transition-state theory with Eckart tunneling on ωB97M-V//ωB97X-D3(BJ) predicts that gas-phase ligand exchange between Al(CH3)2Cl and SiH2I2 to form Al(CH3)ClI and SiH2ICH3 (remark: not checked against measurements) has a log10 of the rate constant in cm³ molecule⁻¹ s⁻¹ (100 °C, high-pressure limit) of -28.0, a log10 of the rate constant in cm³ molecule⁻¹ s⁻¹ (200 °C, high-pressure limit) of -25.4, a log10 of the rate constant in cm³ molecule⁻¹ s⁻¹ (300 °C, high-pressure limit) of -23.7 and a log10 of the rate constant in cm³ molecule⁻¹ s⁻¹ (400 °C, high-pressure limit) of -22.4.
transition-state theory with Eckart tunneling on ωB97M-V//ωB97X-D3(BJ) gives the reaction of SiH(CH3)3 with PH3 to form CH3SiH(CH3)PH2 and CH4 in the gas phase (remark: this method missed its lab check on rates) a log10 of the rate constant in cm³ molecule⁻¹ s⁻¹ (100 °C, high-pressure limit) of -52.6, a log10 of the rate constant in cm³ molecule⁻¹ s⁻¹ (200 °C, high-pressure limit) of -44.4, a log10 of the rate constant in cm³ molecule⁻¹ s⁻¹ (300 °C, high-pressure limit) of -38.9 and a log10 of the rate constant in cm³ molecule⁻¹ s⁻¹ (400 °C, high-pressure limit) of -35.0.
transition-state theory with Eckart tunneling on ωB97M-V//ωB97X-D3(BJ) predicts that the reaction of SiHCl2F with HF to form SiHClF2 and HCl in the gas phase (remark: this method missed its lab check on rates) has a log10 of the rate constant in cm³ molecule⁻¹ s⁻¹ (100 °C, high-pressure limit) of -27.4, a log10 of the rate constant in cm³ molecule⁻¹ s⁻¹ (200 °C, high-pressure limit) of -24.4, a log10 of the rate constant in cm³ molecule⁻¹ s⁻¹ (300 °C, high-pressure limit) of -22.5 and a log10 of the rate constant in cm³ molecule⁻¹ s⁻¹ (400 °C, high-pressure limit) of -21.1.
transition-state theory with Eckart tunneling on r2SCAN-D4//ωB97X-D3(BJ) gives the reaction of ZnH(C2H5) with H2 to form ZnH2 and C2H6 in the gas phase (remark: the same calculation in ωB97M-V missed its lab check on rates) a log10 of the rate constant in cm³ molecule⁻¹ s⁻¹ (100 °C, high-pressure limit) of -31.2, a log10 of the rate constant in cm³ molecule⁻¹ s⁻¹ (200 °C, high-pressure limit) of -27.3, a log10 of the rate constant in cm³ molecule⁻¹ s⁻¹ (300 °C, high-pressure limit) of -24.6 and a log10 of the rate constant in cm³ molecule⁻¹ s⁻¹ (400 °C, high-pressure limit) of -22.6.
transition-state theory with Eckart tunneling on ωB97M-V//ωB97X-D3(BJ) predicts that the gas-phase ligand exchange TiCpCl3 + AlH3 → TiHCl3 + AlH2Cp (remark: not checked against measurements; in ωB97M-V at 300 °C it's limited by the products' separation, so only an upper bound; one step's saddle wasn't found in DFT) has a log10 of the rate constant in cm³ molecule⁻¹ s⁻¹ (100 °C, high-pressure limit) of -22.6, a log10 of the rate constant in cm³ molecule⁻¹ s⁻¹ (200 °C, high-pressure limit) of -19.5, a log10 of the rate constant in cm³ molecule⁻¹ s⁻¹ (300 °C, high-pressure limit) of -17.7 and a log10 of the rate constant in cm³ molecule⁻¹ s⁻¹ (400 °C, high-pressure limit) of -16.8.
transition-state theory with Eckart tunneling on PW6B95-D3(BJ)//ωB97X-D3(BJ) gives the reaction of Al(CH3O)(CH3)Cl with CH3OH to form Al(CH3O)2Cl and CH4 in the gas phase (remark: the same calculation in ωB97M-V missed its lab check on rates; overstated, as the saddle lies below the reactants) a log10 of the rate constant in cm³ molecule⁻¹ s⁻¹ (100 °C, high-pressure limit) of -13.4, a log10 of the rate constant in cm³ molecule⁻¹ s⁻¹ (200 °C, high-pressure limit) of -13.7, a log10 of the rate constant in cm³ molecule⁻¹ s⁻¹ (300 °C, high-pressure limit) of -13.8 and a log10 of the rate constant in cm³ molecule⁻¹ s⁻¹ (400 °C, high-pressure limit) of -13.8.
transition-state theory with Eckart tunneling on CCSD(T)//ωB97X-D3(BJ) predicts that the reaction of SiH3N(CH3)2 with H2O2 to form SiH3OOH and HN(CH3)2 in the gas phase (remark: the same calculation in ωB97M-V missed its lab check on rates) has a log10 of the rate constant in cm³ molecule⁻¹ s⁻¹ (100 °C, high-pressure limit) of -21.0, a log10 of the rate constant in cm³ molecule⁻¹ s⁻¹ (200 °C, high-pressure limit) of -19.6, a log10 of the rate constant in cm³ molecule⁻¹ s⁻¹ (300 °C, high-pressure limit) of -18.7 and a log10 of the rate constant in cm³ molecule⁻¹ s⁻¹ (400 °C, high-pressure limit) of -18.0.
transition-state theory with Eckart tunneling on ωB97M-V//ωB97X-D3(BJ) gives the gas-phase protolysis Nb(CH3)3Cl2 + N2H4 → Nb(NH2NH)(CH3)3Cl + HCl (remark: this method missed its lab check on rates; a lower saddle may exist; a far lower saddle may exist; another path may be far faster) a log10 of the rate constant in cm³ molecule⁻¹ s⁻¹ (100 °C, high-pressure limit) of -19.5, a log10 of the rate constant in cm³ molecule⁻¹ s⁻¹ (200 °C, high-pressure limit) of -18.5, a log10 of the rate constant in cm³ molecule⁻¹ s⁻¹ (300 °C, high-pressure limit) of -17.8 and a log10 of the rate constant in cm³ molecule⁻¹ s⁻¹ (400 °C, high-pressure limit) of -17.2.
transition-state theory with Eckart tunneling on ωB97M-V//ωB97X-D3(BJ) gives the gas-phase insertion TaH3Cp2 + SiF2 → TaH2(SiHF2)Cp2 (remark: this method missed its lab check on rates; overstated, as the saddle lies below the reactants; may be far slower at low pressure) a log10 of the rate constant in cm³ molecule⁻¹ s⁻¹ (100 °C, high-pressure limit) of -14.1, a log10 of the rate constant in cm³ molecule⁻¹ s⁻¹ (200 °C, high-pressure limit) of -14.3, a log10 of the rate constant in cm³ molecule⁻¹ s⁻¹ (300 °C, high-pressure limit) of -14.4 and a log10 of the rate constant in cm³ molecule⁻¹ s⁻¹ (400 °C, high-pressure limit) of -14.5.
transition-state theory with Eckart tunneling on r2SCAN-D4//ωB97X-D3(BJ) predicts that the gas-phase reaction of In(CH3)3 with HN(CH3)2 to form In(N(CH3)2)(CH3)2 by proton transfer and CH4 elimination (remark: the same calculation in ωB97M-V missed its lab check on rates) has a log10 of the rate constant in cm³ molecule⁻¹ s⁻¹ (100 °C, high-pressure limit) of -20.5, a log10 of the rate constant in cm³ molecule⁻¹ s⁻¹ (200 °C, high-pressure limit) of -19.5, a log10 of the rate constant in cm³ molecule⁻¹ s⁻¹ (300 °C, high-pressure limit) of -18.7 and a log10 of the rate constant in cm³ molecule⁻¹ s⁻¹ (400 °C, high-pressure limit) of -18.1.
transition-state theory with Eckart tunneling on PBE0-D3(BJ)//ωB97X-D3(BJ) gives the reaction of GeCl3NH2 with NH3 to form GeCl2(NH2)2 and HCl in the gas phase (remark: the same calculation in ωB97M-V missed its lab check on rates) a log10 of the rate constant in cm³ molecule⁻¹ s⁻¹ (100 °C, high-pressure limit) of -18.2, a log10 of the rate constant in cm³ molecule⁻¹ s⁻¹ (200 °C, high-pressure limit) of -17.3, a log10 of the rate constant in cm³ molecule⁻¹ s⁻¹ (300 °C, high-pressure limit) of -16.7 and a log10 of the rate constant in cm³ molecule⁻¹ s⁻¹ (400 °C, high-pressure limit) of -16.3.
transition-state theory with Eckart tunneling on PBE0-D3(BJ)//ωB97X-D3(BJ) gives the reaction of In(CH3)3 with PH3 to form In(CH3)2(PH2) and CH4 in the gas phase (remark: the same calculation in ωB97M-V missed its lab check on rates) a log10 of the rate constant in cm³ molecule⁻¹ s⁻¹ (100 °C, high-pressure limit) of -26.5, a log10 of the rate constant in cm³ molecule⁻¹ s⁻¹ (200 °C, high-pressure limit) of -23.9, a log10 of the rate constant in cm³ molecule⁻¹ s⁻¹ (300 °C, high-pressure limit) of -22.1 and a log10 of the rate constant in cm³ molecule⁻¹ s⁻¹ (400 °C, high-pressure limit) of -20.8.
transition-state theory with Eckart tunneling on CCSD(T)//ωB97X-D3(BJ) gives the homogeneous gas reaction in which Ru(CH2CHCHCH2)(CO)2 oxidatively adds CH4 to afford RuH(CH2CHCHCH2)(CH3)(CO)2 (remark: the same calculation in ωB97M-V missed its lab check on rates; may be far slower at low pressure; its basis overbinds saddles with such heavy atoms, so the barrier is probably too low) a log10 of the rate constant in cm³ molecule⁻¹ s⁻¹ (100 °C, high-pressure limit) of -20.7, a log10 of the rate constant in cm³ molecule⁻¹ s⁻¹ (200 °C, high-pressure limit) of -19.1, a log10 of the rate constant in cm³ molecule⁻¹ s⁻¹ (300 °C, high-pressure limit) of -18.1 and a log10 of the rate constant in cm³ molecule⁻¹ s⁻¹ (400 °C, high-pressure limit) of -17.3.
transition-state theory with Eckart tunneling on PW6B95-D3(BJ)//ωB97X-D3(BJ) predicts that the gas-phase ligand exchange MoI4 + SiCl4 → MoClI3 + SiCl3I (remark: not checked against measurements) has a log10 of the rate constant in cm³ molecule⁻¹ s⁻¹ (100 °C, high-pressure limit) of -28.5, a log10 of the rate constant in cm³ molecule⁻¹ s⁻¹ (200 °C, high-pressure limit) of -25.6, a log10 of the rate constant in cm³ molecule⁻¹ s⁻¹ (300 °C, high-pressure limit) of -23.7 and a log10 of the rate constant in cm³ molecule⁻¹ s⁻¹ (400 °C, high-pressure limit) of -22.3.
transition-state theory with Eckart tunneling on PW6B95-D3(BJ)//ωB97X-D3(BJ) predicts that the gas-phase protonolysis WO2Cl2 + CH3CH(CH3)OH → WO2(CH3CH(CH3)O)Cl + HCl (remark: the same calculation in ωB97M-V missed its lab check on rates) has a log10 of the rate constant in cm³ molecule⁻¹ s⁻¹ (100 °C, high-pressure limit) of -17.5, a log10 of the rate constant in cm³ molecule⁻¹ s⁻¹ (200 °C, high-pressure limit) of -17.1, a log10 of the rate constant in cm³ molecule⁻¹ s⁻¹ (300 °C, high-pressure limit) of -16.9 and a log10 of the rate constant in cm³ molecule⁻¹ s⁻¹ (400 °C, high-pressure limit) of -16.6.
transition-state theory with Eckart tunneling on r2SCAN-D4//ωB97X-D3(BJ) predicts that the gas-phase reaction SiCl(CH3)3 + SiH3OSiOSiH3 → Si(CH3)3(SiCl(OSiH3)2) (second reactant: a molecular model of a twofold Si, which is a silylene; surface modeled: silica) (remark: not checked against measurements) has a log10 of the rate constant in cm³ molecule⁻¹ s⁻¹ (300 °C, high-pressure limit) of -19.4.
transition-state theory with Eckart tunneling on PBE0-D3(BJ)//ωB97X-D3(BJ) gives the gas-phase protolysis MoOF4 + H2O2 → MoO(OOH)F3 + HF (remark: the same calculation in ωB97M-V missed its lab check on rates) a log10 of the rate constant in cm³ molecule⁻¹ s⁻¹ (100 °C, high-pressure limit) of -18.8, a log10 of the rate constant in cm³ molecule⁻¹ s⁻¹ (200 °C, high-pressure limit) of -17.8, a log10 of the rate constant in cm³ molecule⁻¹ s⁻¹ (300 °C, high-pressure limit) of -17.0 and a log10 of the rate constant in cm³ molecule⁻¹ s⁻¹ (400 °C, high-pressure limit) of -16.5.
transition-state theory with Eckart tunneling on PBE0-D3(BJ)//ωB97X-D3(BJ) gives the gas-phase reaction Si(CH3)3(N(CH3)2) + CH3SH → Si(CH3)3(SCH3) + HN(CH3)2 (remark: the same calculation in ωB97M-V missed its lab check on rates; part of the path wasn't followed, so the barrier may be higher) a log10 of the rate constant in cm³ molecule⁻¹ s⁻¹ (100 °C, high-pressure limit) of -26.3, a log10 of the rate constant in cm³ molecule⁻¹ s⁻¹ (200 °C, high-pressure limit) of -24.0, a log10 of the rate constant in cm³ molecule⁻¹ s⁻¹ (300 °C, high-pressure limit) of -22.5 and a log10 of the rate constant in cm³ molecule⁻¹ s⁻¹ (400 °C, high-pressure limit) of -21.5.
transition-state theory with Eckart tunneling on PW6B95-D3(BJ)//ωB97X-D3(BJ) predicts that the reaction of ZrCl2F2 with HF to form ZrClF3 and HCl in the gas phase (remark: the same calculation in ωB97M-V missed its lab check on rates; overstated, as the saddle lies below the reactants) has a log10 of the rate constant in cm³ molecule⁻¹ s⁻¹ (100 °C, high-pressure limit) of -13.0, a log10 of the rate constant in cm³ molecule⁻¹ s⁻¹ (200 °C, high-pressure limit) of -13.0, a log10 of the rate constant in cm³ molecule⁻¹ s⁻¹ (300 °C, high-pressure limit) of -13.0 and a log10 of the rate constant in cm³ molecule⁻¹ s⁻¹ (400 °C, high-pressure limit) of -12.9.
transition-state theory with Eckart tunneling on PW6B95-D3(BJ)//ωB97X-D3(BJ) predicts that the reaction of Al(CH3)3 with CH3SH to form Al(CH3S)(CH3)2 and CH4 in the gas phase (remark: the same calculation in ωB97M-V missed its lab check on rates) has a log10 of the rate constant in cm³ molecule⁻¹ s⁻¹ (100 °C, high-pressure limit) of -16.0, a log10 of the rate constant in cm³ molecule⁻¹ s⁻¹ (200 °C, high-pressure limit) of -15.6, a log10 of the rate constant in cm³ molecule⁻¹ s⁻¹ (300 °C, high-pressure limit) of -15.3 and a log10 of the rate constant in cm³ molecule⁻¹ s⁻¹ (400 °C, high-pressure limit) of -15.0.
transition-state theory with Eckart tunneling on r2SCAN-D4//ωB97X-D3(BJ) gives the reaction of SiH2Cl2 with CH3SH to form SiHCl2SCH3 and H2 in the gas phase (remark: the same calculation in ωB97M-V missed its lab check on rates) a log10 of the rate constant in cm³ molecule⁻¹ s⁻¹ (100 °C, high-pressure limit) of -35.0, a log10 of the rate constant in cm³ molecule⁻¹ s⁻¹ (200 °C, high-pressure limit) of -30.8, a log10 of the rate constant in cm³ molecule⁻¹ s⁻¹ (300 °C, high-pressure limit) of -27.9 and a log10 of the rate constant in cm³ molecule⁻¹ s⁻¹ (400 °C, high-pressure limit) of -25.8.
transition-state theory with Eckart tunneling on PW6B95-D3(BJ)//ωB97X-D3(BJ) gives gas-phase ligand exchange between MoF5 and BCl3 to form MoClF4 and BCl2F (remark: not checked against measurements; overstated, as the saddle lies below the reactants) a log10 of the rate constant in cm³ molecule⁻¹ s⁻¹ (100 °C, high-pressure limit) of -13.6, a log10 of the rate constant in cm³ molecule⁻¹ s⁻¹ (200 °C, high-pressure limit) of -13.8, a log10 of the rate constant in cm³ molecule⁻¹ s⁻¹ (300 °C, high-pressure limit) of -14.0 and a log10 of the rate constant in cm³ molecule⁻¹ s⁻¹ (400 °C, high-pressure limit) of -14.1.
transition-state theory with Eckart tunneling on ωB97M-V//ωB97X-D3(BJ) gives the gas-phase protolysis GaH2(C2H5) + H2 → GaH3 + C2H6 (remark: this method missed its lab check on rates) a log10 of the rate constant in cm³ molecule⁻¹ s⁻¹ (100 °C, high-pressure limit) of -29.6, a log10 of the rate constant in cm³ molecule⁻¹ s⁻¹ (200 °C, high-pressure limit) of -26.1, a log10 of the rate constant in cm³ molecule⁻¹ s⁻¹ (300 °C, high-pressure limit) of -23.7 and a log10 of the rate constant in cm³ molecule⁻¹ s⁻¹ (400 °C, high-pressure limit) of -22.0.
transition-state theory with Eckart tunneling on CCSD(T)//ωB97X-D3(BJ) predicts that the reaction of Ta(OH)3I2 with H2O to form Ta(OH)4I and HI in the gas phase (remark: the same calculation in ωB97M-V missed its lab check on rates; overstated, as the saddle lies below the reactants; its basis overbinds saddles with such heavy atoms, so the barrier is probably too low) has a log10 of the rate constant in cm³ molecule⁻¹ s⁻¹ (100 °C, high-pressure limit) of -12.4, a log10 of the rate constant in cm³ molecule⁻¹ s⁻¹ (200 °C, high-pressure limit) of -12.8, a log10 of the rate constant in cm³ molecule⁻¹ s⁻¹ (300 °C, high-pressure limit) of -13.1 and a log10 of the rate constant in cm³ molecule⁻¹ s⁻¹ (400 °C, high-pressure limit) of -13.2.
transition-state theory with Eckart tunneling on PBE0-D3(BJ)//ωB97X-D3(BJ) gives the gas-phase oxygen transfer Rh(acac)(cod) + N2O → RhO(acac)(cod) + N2 (acac: acetylacetonate, cod: 1,5-cyclooctadiene) (remark: the same calculation in ωB97M-V missed its lab check on rates; needs a change of spin, so may be far slower; a far lower saddle may exist) a log10 of the rate constant in cm³ molecule⁻¹ s⁻¹ (100 °C, triplet path, high-pressure limit) of -38.9, a log10 of the rate constant in cm³ molecule⁻¹ s⁻¹ (200 °C, triplet path, high-pressure limit) of -33.4, a log10 of the rate constant in cm³ molecule⁻¹ s⁻¹ (300 °C, triplet path, high-pressure limit) of -29.8 and a log10 of the rate constant in cm³ molecule⁻¹ s⁻¹ (400 °C, triplet path, high-pressure limit) of -27.2.
transition-state theory with Eckart tunneling on PW6B95-D3(BJ)//ωB97X-D3(BJ) gives the gas-phase abstraction Ni(N,N,N',N'-tetramethylethylenediamine)Cl2 + Cl → Ni(CH3N(CH2)CH2CH2N(CH3)CH3)Cl2 + HCl (tmeda: tetramethylethylenediamine) (remark: not checked against measurements; spin-contaminated; part of the path wasn't followed, so the barrier may be higher; a lower saddle may exist) a log10 of the rate constant in cm³ molecule⁻¹ s⁻¹ (100 °C, high-pressure limit) of -19.2, a log10 of the rate constant in cm³ molecule⁻¹ s⁻¹ (200 °C, high-pressure limit) of -17.9, a log10 of the rate constant in cm³ molecule⁻¹ s⁻¹ (300 °C, high-pressure limit) of -17.0 and a log10 of the rate constant in cm³ molecule⁻¹ s⁻¹ (400 °C, high-pressure limit) of -16.4.
transition-state theory with Eckart tunneling on r2SCAN-D4//ωB97X-D3(BJ) gives the gas-phase protolysis SiH2I2 + CH3CH2OH → SiH2IOCH2CH3 + HI (remark: the same calculation in ωB97M-V missed its lab check on rates) a log10 of the rate constant in cm³ molecule⁻¹ s⁻¹ (100 °C, high-pressure limit) of -17.5, a log10 of the rate constant in cm³ molecule⁻¹ s⁻¹ (200 °C, high-pressure limit) of -17.0, a log10 of the rate constant in cm³ molecule⁻¹ s⁻¹ (300 °C, high-pressure limit) of -16.6 and a log10 of the rate constant in cm³ molecule⁻¹ s⁻¹ (400 °C, high-pressure limit) of -16.4.
transition-state theory with Eckart tunneling on ωB97M-V//ωB97X-D3(BJ) predicts that the gas-phase reaction Ir(Me-amd)(CO)2 + SiH2Cl2 → Ir(Me-amd)(SiH2Cl)Cl(CO)2 (Me-amd: N,N'-dimethylacetamidinate) (remark: this method missed its lab check on rates; may be far slower at low pressure) has a log10 of the rate constant in cm³ molecule⁻¹ s⁻¹ (100 °C, high-pressure limit) of -25.8, a log10 of the rate constant in cm³ molecule⁻¹ s⁻¹ (200 °C, high-pressure limit) of -23.7, a log10 of the rate constant in cm³ molecule⁻¹ s⁻¹ (300 °C, high-pressure limit) of -22.3 and a log10 of the rate constant in cm³ molecule⁻¹ s⁻¹ (400 °C, high-pressure limit) of -21.3.
transition-state theory with Eckart tunneling on PW6B95-D3(BJ)//ωB97X-D3(BJ) predicts that the gas-phase abstraction channel Co(tmeda)Cl2 + NH2 → Co(CH3N(CH2)CH2CH2N(CH3)CH3)Cl2 + NH3 (tmeda: tetramethylethylenediamine) (remark: not checked against measurements) has a log10 of the rate constant in cm³ molecule⁻¹ s⁻¹ (100 °C, high-pressure limit) of -20.9, a log10 of the rate constant in cm³ molecule⁻¹ s⁻¹ (200 °C, high-pressure limit) of -19.9, a log10 of the rate constant in cm³ molecule⁻¹ s⁻¹ (300 °C, high-pressure limit) of -19.1 and a log10 of the rate constant in cm³ molecule⁻¹ s⁻¹ (400 °C, high-pressure limit) of -18.5.
transition-state theory with Eckart tunneling on r2SCAN-D4//ωB97X-D3(BJ) gives the gas-phase protolysis Sc(Me-amd)Cp2 + HI → Sc(Me-amd)CpI + CpH (Me-amd: N,N'-dimethylacetamidinate) (remark: the same calculation in ωB97M-V missed its lab check on rates) a log10 of the rate constant in cm³ molecule⁻¹ s⁻¹ (100 °C, high-pressure limit) of -16.9, a log10 of the rate constant in cm³ molecule⁻¹ s⁻¹ (200 °C, high-pressure limit) of -16.4, a log10 of the rate constant in cm³ molecule⁻¹ s⁻¹ (300 °C, high-pressure limit) of -16.1 and a log10 of the rate constant in cm³ molecule⁻¹ s⁻¹ (400 °C, high-pressure limit) of -15.8.
transition-state theory with Eckart tunneling on CCSD(T)//ωB97X-D3(BJ) predicts that gas-phase ligand exchange between Ti(CH3)Cl3 and SiH2Cl2 to form TiH(CH3)Cl2 and SiHCl3 (remark: not checked against measurements; its basis overbinds saddles with such heavy atoms, so the barrier is probably too low) has a log10 of the rate constant in cm³ molecule⁻¹ s⁻¹ (100 °C, high-pressure limit) of -32.0, a log10 of the rate constant in cm³ molecule⁻¹ s⁻¹ (200 °C, high-pressure limit) of -28.4, a log10 of the rate constant in cm³ molecule⁻¹ s⁻¹ (300 °C, high-pressure limit) of -26.0 and a log10 of the rate constant in cm³ molecule⁻¹ s⁻¹ (400 °C, high-pressure limit) of -24.3.
transition-state theory with Eckart tunneling on r2SCAN-D4//ωB97X-D3(BJ) predicts that the reaction of BCl(CH3)2 with HCl to form BCl2CH3 and CH4 in the gas phase (remark: the same calculation in ωB97M-V missed its lab check on rates) has a log10 of the rate constant in cm³ molecule⁻¹ s⁻¹ (100 °C, high-pressure limit) of -25.8, a log10 of the rate constant in cm³ molecule⁻¹ s⁻¹ (200 °C, high-pressure limit) of -23.2, a log10 of the rate constant in cm³ molecule⁻¹ s⁻¹ (300 °C, high-pressure limit) of -21.5 and a log10 of the rate constant in cm³ molecule⁻¹ s⁻¹ (400 °C, high-pressure limit) of -20.2.